First-principles data

At the LDA level, the (11-20) surface of Hf2Zr2C3N (space group R-3m) (4.9 Å film) (remark: doubtful: it includes the strain energy of another functional's geometry) shows a surface energy of 3.97 J/m2.

According to WC, the (010) surface of Ta2Nb3N5 (space group Amm2) (14.8 Å film) has a density of states within about 0.2 eV of the Fermi level of 0.347 states/eV per atom.

At the PBEsol+U level, BaSrHf2O6 (space group Cmmm) shows a mean electron effective mass of 0.48 m_e.

At the PBEsol level, the (11-20) surface of w-BN (space group P63mc) (10.2 Å film) (remark: doubtful: it includes the strain energy of another functional's geometry) shows a surface energy of 2.52 J/m2.

At the r2SCAN level, a neutral P monovacancy in monoclinic Al4AsSb2P (space group Pm) (supercell of 32 atoms) shows a mean outward shift of the defect site's first shell of neighbours of -0.086 Å and a largest shift of a host atom of 0.977 Å.

According to PBE, the (100) facet of monoclinic WMoSi4 (space group C2/m) (3.9-Å-thick slab) has a work function of 4.44 eV.

According to PBE, C substituting for Ge (site 4 of 4) in GeSi2 (space group Cm) (1 in 12) has a calculated gap between filled and empty levels of 0.000 eV.

According to PBE0@PBE, the (11-20) facet of alpha-lithium aluminate (5.6-Å-thick slab) has a calculated band gap of 5.88 eV.

According to PBE, a neutral Ge monovacancy in orthorhombic Ti2SiGe (space group Pmmm) (32-atom simulation cell, with respect to the elemental phases) has a formation energy of 2.01 eV.

According to TPSS, Sb on the Sn site (site 2 of 4) in orthorhombic Sn4SiGe5 (space group Imm2) (5% Sb doping) has a density of states within about 0.4 eV of the Fermi level of 0.122 states/eV per atom.

According to PBE+D3(BJ), Cd2MgZnSn4O12 (space group R3) (remark: doubtful: the cell and its end members may not have kept one structure) has an energy of mixing from CdZnSn2O6 and CdMgSn2O6 in the R3 structure of 0.357 meV/atom.

At the r2SCAN level, a neutral Th vacancy in ThCu2H2 (space group P6/mmm) (30-atom cell, from the pure elements) shows a formation energy of 4.50 eV.